Calculated properties

CaSiTeO6 (P312) was studied in DFT-r2SCAN, where its vibrational free energy (50 K) equals 83 meV/atom, its vibrational free energy (100 K) equals 83 meV/atom, its vibrational free energy (200 K) equals 77 meV/atom, its vibrational free energy (298 K) equals 65 meV/atom, its vibrational free energy (600 K) equals -4 meV/atom and its vibrational free energy (1000 K) equals -149 meV/atom.
Within DFT-r2SCAN, GaCaSrGeN (P21/m) (at 600 K) is found to have a lattice thermal conductivity (a) of 1.8 W/(m K), a lattice thermal conductivity (b) of 2.4 W/(m K) and a lattice thermal conductivity (c) of 1.2 W/(m K).
the copper zinc tungsten oxide CuZnW2O8 (P1) (at 600 K) was studied in DFT-r2SCAN, where its frequency below which heat is carried in 100 nm grains (50%) equals 66 cm-1 and its frequency below which heat is carried in 100 nm grains (90%) equals 385 cm-1.
the neodymium thulium sulfide NdTm3S6 (P21/m) was studied in DFT-r2SCAN, where its band edge's slope at 300 K (conduction edge at a fixed lattice) equals -0.11 meV/K, its band edge's zero point shift (conduction edge at a fixed lattice) equals -51 meV and its band edge's shift at 300 K (conduction edge at a fixed lattice) equals -70 meV.
huanghoite (BaCeC2O6F) was studied in r2SCAN+U, where its rms displacement at 298 K (O, c) equals 0.123 Å, its rms displacement at 298 K (O, perpendicular to c) equals 0.107 Å, its rms displacement at 298 K (F, c) equals 0.096 Å and its rms displacement at 298 K (F, perpendicular to c) equals 0.214 Å.
Within r2SCAN+rVV10, Ba4InO2 (Ima2) is found to have a magnetic moment of 0.0 μB per atom.
ordered Cd0.2Zn0.8Te0.8S0.2 (Imm2) was studied in r2SCAN + SOC, where its undoped Seebeck coefficient (900 K) equals -476 μV/K.
stronadelphite (strontium fluorapatite) was studied in DFT-r2SCAN, where its rms displacement along one axis at 0 K (Sr) equals 0.041 Å, its rms displacement along one axis at 0 K (P) equals 0.041 Å, its rms displacement along one axis at 0 K (O) equals 0.062 Å and its rms displacement along one axis at 0 K (F) equals 0.075 Å.